Simulation summary

compound	symmetry	method	remark	result
SiAs2S5	P2_1/c, no. 14	r²SCAN+rVV10	-	density 2.90 g/cm³; energy above competing phases 4 meV/atom; cohesive energy 3.68 eV/atom
Nb-Zn compound Nb3Zn	Pm-3n, no. 223	r2SCAN	-	calculated band gap 0.00 eV
Be4P2Te	P3m1	HSE06	-	calculated band gap 0.85 eV
niobium oxide Nb5O7	Pmm2, no. 25	r2SCAN	-	shear modulus 101 GPa; Young's modulus 262 GPa
ScNbOSe3	P-1, no. 2	r²SCAN+rVV10	-	density 5.63 g/cm³; energy above competing phases 65 meV/atom; cohesive energy 5.48 eV/atom; states at Fermi level 0.26 per eV per atom
CaMn2GeN4	Cmmm, no. 65	r2SCAN	-	energy of formation -0.52 eV/atom
Ho3Hf5Os8	Pm-3m	r2SCAN	4f moments left out	net moment 0.00 μB/atom
GeTeSe	I4_1/a, no. 88	r²SCAN+rVV10	-	energy of formation -0.10 eV/atom
Cu4O3(O2)	C2/c, no. 15	r²SCAN+U	-	shear modulus 41 GPa; Young's modulus 110 GPa
Be3Sb2P4	P2_1/m, no. 11	r²SCAN+rVV10	-	calculated band gap 0.00 eV
Cu2Ge2O5	R-3m, no. 166	r2SCAN	the magnetic order is undecided	largest atomic moment 0.19 μB; magnetisation 0.05 T; size of the spin polarisation at Fermi level 78 %; lead of parallel spins over the best other order 0.0 meV per magnetic atom
mercury beryllium telluride HgBeTe2	I-42d, no. 122	r²SCAN+rVV10	-	density 6.97 g/cm³; energy above competing phases 13 meV/atom; cohesive energy 2.71 eV/atom
AcN (actinium mononitride)	Fm-3m, no. 225	r2SCAN	-	volume 21.2 Å³/atom
iron gallium germanide Fe3Ga4Ge3	Im-3m, no. 229	r2SCAN	-	shear modulus 30 GPa; Young's modulus 81 GPa
LaMn2SiC	Cmcm	r2SCAN	-	volume 16.0 Å³/atom
Fe-Co compound FeCo3	Fm-3m, no. 225	r2SCAN	-	density 8.64 g/cm³; cohesive energy 4.79 eV/atom; states at Fermi level 0.891 per eV per atom